Computed values

Within RPBE//rev-vdW-DF2, O$_2$/Ru(10$\bar{1}$5) precovered with p-cymene at a density of 0.6 nm⁻² (1.69 nm² cell, cymene: p-cymene) (remark: the same calculation in rev-vdW-DF2 missed its lab check on clean surfaces; an adsorbed state may be short-lived; it may split as it lands; the search may have missed a lower arrangement of the layer) is found to have an adsorption energy (negative if bound) of -2.27 eV.

Within rev-vdW-DF2, Si$_2$H$_6$ on the mixed silicon/titanium-terminated Ti$_5$Si$_3$ (0001) surface (remark: this method missed its lab check; the program warned about an electronic state) is found to have an adsorption energy (negative if bound) of -2.52 eV and a formation energy (against SiH4(g) and H2(g)) of -2.41 eV.

SiF$_4$ adsorbed on the clean In$_{0.5}$Ga$_{0.5}$As(110) surface (non-dissociative adsorption, θ = 0.69 nm⁻²) was studied in rev-vdW-DF2//r²SCAN+rVV10 (remark: the same calculation in r2SCAN+rVV10 missed its lab check; the alloy is an ordered stand-in), where its adsorption energy (negative if bound) equals -0.27 eV.

Within optB88-vdW//rev-vdW-DF2, N$_2$ on CH$_2$CHCH$_2$/Rh(111) at a precoverage of 3.0 CH$_2$CHCH$_2$/nm² (in-plane cell area 1.01 nm²) (remark: the same calculation in rev-vdW-DF2 missed its lab check on clean surfaces) is found to have an adsorption energy (negative if bound) of -0.59 eV and a change in adsorption energy from the clean surface (positive if weaker) of 0.04 eV.

Within rev-vdW-DF2//r²SCAN+rVV10, GaMe3 adsorbed on Ge(111), with one Cl on each top Ge atom (coverage 0.80 per nm², intact) (remark: not checked against measurements) is found to have an adsorption energy (negative if bound) of -0.33 eV.

Within rev-vdW-DF2, the Al(CH$_3$)$_2$Cl/NiAl(110) adsorption system (Al/Ni-terminated, 3.2 CH$_2$CHCH$_2$/nm² preadsorbed) (in-plane cell area 0.94 nm²) (remark: this method missed its lab check on clean surfaces) is found to have an adsorption energy (negative if bound) of -1.12 eV and a change in adsorption energy from the clean surface (positive if weaker) of 0.04 eV.

Ti(N(CH3)2)2Cl2 adsorbed on Si-terminated C54-TiSi2(111) precovered with 8.8 Si per nm² (in-plane cell area 1.36 nm²) was studied in r²SCAN+rVV10//rev-vdW-DF2 (remark: the same calculation in rev-vdW-DF2 missed its lab check on clean surfaces), where its adsorption energy (negative if bound) equals -1.00 eV.

Within r²SCAN+rVV10//rev-vdW-DF2, the Si-terminated HfSi(210) slab with HfI$_4$ adsorbed (bulk axes b < c < a) (remark: the same calculation in rev-vdW-DF2 missed its lab check) is found to have an adsorption energy (negative if bound) of -3.56 eV and a formation energy (against Hf(s), HI(g) and H2(g)) of -8.87 eV.

Within optB88-vdW//rev-vdW-DF2, Al(N(CH3)2)2(iPr-amd) adsorbed on Al-terminated Ni2Al3(10-11) (iPr-amd: N,N'-diisopropylacetamidinate) (remark: the same calculation in rev-vdW-DF2 missed its lab check) is found to have an adsorption energy (negative if bound) of -2.61 eV and a formation energy (against Al(s), CH4(g), NH3(g) and H2(g)) of 5.72 eV.

Within RPBE//rev-vdW-DF2, TiCpCl3 adsorbed on Al-terminated γ-TiAl(110) precovered with 7.3 CH3 per nm² (in-plane cell area 1.37 nm²) (remark: the same calculation in rev-vdW-DF2 missed its lab check on clean surfaces; the surface itself rearranges; may include the slab's own magnetism; the layer rearranges into a lower form than its reference) is found to have an adsorption energy (negative if bound) of 0.55 eV and a change in adsorption energy from the clean surface (positive if weaker) of 0.77 eV.

Within optB88-vdW//rev-vdW-DF2, Cl* on I-precovered, Co/Si-terminated CoSi(100) (5.1 I/nm²) (in-plane cell area 1.17 nm²) (remark: the same calculation in rev-vdW-DF2 missed its lab check on clean surfaces; the layer rearranges into a higher form than its reference, and a lower one may exist; the search may have missed a lower arrangement of the layer) is found to have an adsorption energy (negative if bound) of -2.44 eV and a change in adsorption energy from the clean surface (positive if weaker) of 0.97 eV.

Al/Ru-terminated RuAl(110) with adsorbed Al(N(CH$_3$)$_2$)2(EtCp) was studied in rev-vdW-DF2 (remark: this method missed its lab check; an adsorbate's ring lies on the surface, and has nearly left its metal), where its adsorption energy (negative if bound) equals -4.19 eV and its formation energy (against Al(s), CH4(g), NH3(g) and H2(g)) equals 6.13 eV.

CH$_4$ on unpassivated, bare Nb(110) (non-dissociative adsorption, θ = 0.81 nm⁻²) was studied in vdW-DF2 (remark: the same calculation in r2SCAN+rVV10 missed its lab check), where its adsorption energy (negative if bound) equals -0.11 eV.

Within RPBE//rev-vdW-DF2, SiHCl$_3$/Si-terminated TaSi$_2$(10$\bar{1}$2) with an I precoverage of 6.5 nm⁻² (in-plane cell area 1.53 nm²) (remark: the same calculation in rev-vdW-DF2 missed its lab check on clean surfaces; the surface itself rearranges; an adsorbed state may be short-lived; the search may have missed a lower arrangement of the layer) is found to have an adsorption energy (negative if bound) of 0.21 eV and a change in adsorption energy from the clean surface (positive if weaker) of -0.02 eV.

AlH(CH$_3$)$_2$ adsorbed on (111)-oriented Al$_3$Sc with Al/Sc termination after predeposition of 10.3 Sc atoms/nm² (in-plane cell area 1.16 nm²) was studied in rev-vdW-DF2 (remark: this method missed its lab check on clean surfaces; the program warned about an electronic state; it may split as it lands), where its adsorption energy (negative if bound) equals -2.67 eV.

SiMe3Cl adsorbed on β-Si3N4(0001) with 6.0 Cl and 6.0 NH per nm² (non-dissociative adsorption, θ = 0.67 nm⁻²) was studied in ωB97M-V//r²SCAN+rVV10 (remark: not checked against measurements), where its adsorption energy (negative if bound) equals -0.37 eV.

iPrOH adsorbed on hydroxylated monoclinic HfO2(001), with 7.6 bridging OH per nm² (non-dissociative adsorption, θ = 0.95 nm⁻²) was studied in RPBE-D3//r²SCAN+rVV10 (remark: not checked against measurements), where its adsorption energy (negative if bound) equals -1.01 eV.

Within RPBE//rev-vdW-DF2, SiH$_3$CH$_3$_ad on the Si-terminated (112) facet of tetragonal WSi$_2$ in the presence of 14.5 preadsorbed silicon atoms per nm² (in-plane cell area 1.24 nm²) (remark: the same calculation in rev-vdW-DF2 missed its lab check on clean surfaces; the surface itself rearranges; the layer rearranges into a lower form than its reference; an adsorbed state may be short-lived; the search may have missed a lower arrangement of the layer) is found to have an adsorption energy (negative if bound) of -0.04 eV and a change in adsorption energy from the clean surface (positive if weaker) of -0.18 eV.

MoCl$_5$ on CO/Mo(110) at a precoverage of 5.3 CO/nm² (in-plane cell area 1.12 nm²) was studied in optB88-vdW//rev-vdW-DF2 (remark: the same calculation in rev-vdW-DF2 missed its lab check on clean surfaces; an adsorbed state may be short-lived; it may split as it lands), where its adsorption energy (negative if bound) equals -5.77 eV and its change in adsorption energy from the clean surface (positive if weaker) equals 0.41 eV.

Within optB88-vdW//rev-vdW-DF2, Ir(C$_2$H$_4$)$_2$(2,4-pentanedionate) adsorbed on Ir(111) with a precoverage of 7.4 Si per nm² (1.61 nm² cell, acac: acetylacetonate) (remark: the same calculation in rev-vdW-DF2 missed its lab check on clean surfaces) is found to have an adsorption energy (negative if bound) of -3.20 eV.

atomic Cl adsorbed on Ru/Si-terminated CsCl-type RuSi(110) precovered with 3.1 PF3 per nm² (in-plane cell area 0.97 nm²) was studied in rev-vdW-DF2 (remark: this method missed its lab check on clean surfaces), where its adsorption energy (negative if bound) equals -2.99 eV and its change in adsorption energy from the clean surface (positive if weaker) equals 0.05 eV.

Si$_2$Cl$_6$* on Si-terminated NiSi$_2$(111) precovered with 15.6 Si*/nm² (in-plane cell area 1.15 nm²) was studied in rev-vdW-DF2 (remark: this method missed its lab check on clean surfaces), where its adsorption energy (negative if bound) equals -0.45 eV and its change in adsorption energy from the clean surface (positive if weaker) equals 0.05 eV.

Within optB88-vdW//rev-vdW-DF2, SiH$_3$N(CH$_3$)$_2$/PF$_3$-covered tetragonal MoSi$_2$(112) (Si-terminated, 4.0 PF$_3$/nm²) (in-plane cell area 1.24 nm²) (remark: the same calculation in rev-vdW-DF2 missed its lab check on clean surfaces; the surface itself rearranges; the layer rearranges into a lower form than its reference; an adsorbed state may be short-lived; the layer has a lower arrangement that the search missed; the search may have missed a lower arrangement of the layer) is found to have an adsorption energy (negative if bound) of -0.62 eV.

Br adatom on Si-terminated Mo$_3$Si(110) at an Br precoverage of 7.4 nm⁻² (in-plane cell area 1.35 nm²) was studied in r²SCAN+rVV10//rev-vdW-DF2 (remark: the same calculation in rev-vdW-DF2 missed its lab check on clean surfaces), where its adsorption energy (negative if bound) equals -1.94 eV and its change in adsorption energy from the clean surface (positive if weaker) equals 1.02 eV.

SiH3Cl adsorbed on Si-terminated MnP-type RhSi(011) (axes b < a < c) precovered with 4.4 CH2CHCH2 per nm² (1.58 nm² cell) was studied in rev-vdW-DF2 (remark: this method missed its lab check on clean surfaces; an adsorbed state may be short-lived), where its adsorption energy (negative if bound) equals -0.33 eV.

Within rev-vdW-DF2, Al(CH$_3$)$_3$ adsorbate on Al/Cu-terminated θ-phase CuAl$_2$(101) (remark: this method missed its lab check; some starts fell apart, so it may be short-lived) is found to have an adsorption energy (negative if bound) of -0.87 eV and a formation energy (against Al(s), CH4(g) and H2(g)) of 1.14 eV.

Si$_2$H$_6$/bixbyite-In$_2$O$_3$(111) (clean surface) (non-dissociative adsorption, θ = 0.56 nm⁻²) was studied in HSE06-D3//r²SCAN+rVV10 (remark: not checked against measurements; at best metastable, as a reacted form is lower in r2SCAN+rVV10), where its adsorption energy (negative if bound) equals -0.81 eV.

Within RPA@PBEsol//r²SCAN+rVV10, MoOCl4 adsorbed on bare cubic TaN(100), distorted (coverage 0.65 per nm², intact) (remark: not checked against measurements; partly dissociated, with a bond stretched by over 18%; the thin slab distorts; the surface is metastable, as it has a lower form; at best metastable, as a reacted form is lower in r2SCAN+rVV10) is found to have an adsorption energy (negative if bound) of -7.26 eV.

EtSH adsorbed on hydroxylated tetragonal SrTiO3(001), SrO-ended, with 3.3 OH that bridge two Sr and 3.3 lattice OH per nm² (non-dissociative adsorption, θ = 0.83 nm⁻²) was studied in rev-vdW-DF2//r²SCAN+rVV10 (remark: not checked against measurements; the real surface's reconstruction is left out; the surface is metastable, as it has a lower form; at best metastable, as a reacted form is lower in r2SCAN+rVV10), where its adsorption energy (negative if bound) equals -0.70 eV.

AlMe2(OiPr) adsorbed on hydroxylated wurtzite ZnO(0001), with 5.6 bridging OH per nm² (non-dissociative adsorption, θ = 0.92 nm⁻²) was studied in r²SCAN+rVV10 (remark: not checked against measurements; the slab has an unscreened polarization field; counts from the monomer, though the vapour can be largely dimers; a bond of the surface opens), where its adsorption energy (negative if bound) equals -3.08 eV.

Within RPBE-D3//r²SCAN+rVV10, SiH2Cl2 adsorbed on Si(100)-(2×1), with one Br on each dimer atom (coverage 0.85 per nm², intact) (remark: not checked against measurements) is found to have an adsorption energy (negative if bound) of -0.26 eV.

Within rev-vdW-DF2, OH adsorbed on bare TiC(100) (coverage 0.82 per nm², intact) (remark: the same calculation in r2SCAN+rVV10 missed its lab check; at best metastable, as a reacted form is lower in r2SCAN+rVV10) is found to have an adsorption energy (negative if bound) of -2.84 eV.